Simulation summary

PtSe₂, nanosheet, both in-plane lattice constants changed by +1.5% by GGA-PBEsol → electron affinity 4.43 eV
Li₄OI₂, nanosheet, both in-plane lattice constants changed by +0.75% by GGA-PBEsol → electron affinity 1.59 eV
ordered InTe₀.₅Se₀.₅, nanosheet, both in-plane lattice constants changed by +2% by GGA-PBE (remark: doubtful) → electron affinity 4.49 eV
MoS2, sheet, on the lattice of MoSe2 by GGA-PBE → electron affinity 4.99 eV
InTe, sheet by r2SCAN meta-GGA → electron affinity 3.72 eV
GeCrTe₃, nanosheet, both in-plane lattice constants changed by +2% by GGA-PBE → electron affinity 4.60 eV
ZrTiSnSe₆, nanosheet, both in-plane lattice constants changed by +1.2% by GGA-PBE → electron affinity 5.41 eV
ordered InSe₀.₅S₀.₅, nanosheet by HSE06@PBE (remark: doubtful) → electron affinity 4.52 eV
BiSbTe3, sheet, +3.2% biaxial strain in its plane by DFT-LDA → electron affinity 5.05 eV
Re3Te2Se2Br, sheet, +1% biaxial strain in its plane by GGA-PBEsol → electron affinity 5.03 eV
GeTe, nanosheet, both in-plane lattice constants changed by -1% by HSE03 → electron affinity 3.41 eV
ordered GaTe₀.₅Se₀.₅, nanosheet by HSE06@PBE (remark: doubtful) → electron affinity 3.53 eV
GaSe, nanosheet by HSE06 hybrid DFT → electron affinity 3.20 eV
CdBr₂, nanosheet by DFT-LDA → electron affinity 4.00 eV
H2CdO2, sheet by PBEsol+SOC → electron affinity 2.10 eV
GeSe, nanosheet by HSEsol → electron affinity 3.29 eV
ordered Sn₃Mg₀.₅Zn₀.₅O₄, nanosheet, both in-plane lattice constants changed by +2% by r2SCAN meta-GGA (remark: doubtful) → electron affinity 2.07 eV
ScGe₂SbS₅, nanosheet, both in-plane lattice constants changed by -1% by TPSS (remark: doubtful) → electron affinity 5.52 eV
BiSbS₃, nanosheet, both in-plane lattice constants changed by +1.6% by r2SCAN meta-GGA (remark: doubtful) → electron affinity 5.53 eV
PbP, nanosheet by r2SCAN+D3(BJ) → electron affinity 4.72 eV
GaS, sheet, +6% uniaxial strain in its plane, at right angles to a shortest lattice vector, other dimensions held by PBE0@PBE → electron affinity 3.85 eV
NbOBrI, nanosheet, both in-plane lattice constants changed by -0.75% by GGA-PBEsol → electron affinity 4.84 eV
MnPS3, sheet, on the lattice of MnPSe3 by DFT-LDA → electron affinity 5.39 eV
PbO, nanosheet, uniaxial strain of -1.2% in the sheet plane, transverse to the shortest primitive vector by GGA-PBE → electron affinity 2.01 eV
PtZrSnSe₆, nanosheet, keeping the HfZrSnSe₆ lattice by HSEsol → electron affinity 5.01 eV
InGa5Te6, sheet, +1.2% biaxial strain in its plane by GGA-PBEsol → electron affinity 3.66 eV
In2PBr, sheet, +1.2% biaxial strain in its plane by GGA-PBEsol → electron affinity 5.42 eV
ordered AlSe₀.₅S₀.₅, nanosheet by r2SCAN meta-GGA → electron affinity 3.37 eV
GeSb₂Te₄, nanosheet, both in-plane lattice constants changed by +3% by MS2 (remark: doubtful) → electron affinity 5.22 eV
NiIBr, nanosheet by HSEsol (remark: doubtful) → electron affinity 3.76 eV
MoSeTe, nanosheet, both in-plane lattice constants changed by +4.8% by DFT-LDA (remark: doubtful) → electron affinity 4.95 eV
ordered TiCl₁.₅Br₁.₅, nanosheet, both in-plane lattice constants changed by +1% by PBE+rVV10L (remark: doubtful) → electron affinity 5.00 eV